Compound & Symmetry & Method & Result \\
\hline
magnesium alanate & C2/m, no. 12 & vdW-DF-cx & cell volume per atom 9 Å³/atom \\
Sr$_{4}$AgPSe$_{2}$ & Cmmm, no. 65 & r2SCAN & cell volume per atom 32 Å³/atom \\
KLa$_{2}$GaS$_{5}$ & I4/mcm, no. 140 & r²SCAN+rVV10 & formation energy from the elements -1.9 eV/atom \\
potassium hexafluoroniobate & P$\bar{3}$1c, no. 163 & r2SCAN & formation energy from the elements -3.4 eV/atom \\
NaBiFe2O5 & P4/mmm & r²SCAN+rVV10 & net magnetization 0.0 μ_B/atom \\
Hf2CdN & P63/mmc & r2SCAN & bulk elastic modulus 144 GPa \\
Li$_{2}$FeCrO$_{4}$ & P2/c, no. 13 & PBE & formation energy from the elements -1.8 eV/atom \\
GaCr$_{2}$WO$_{8}$ & Imm2, no. 44 & r²SCAN+U & crystallographic density D$_{x}$ 6.59 g/cc; decomposition energy (negative if stable) 26 meV/atom \\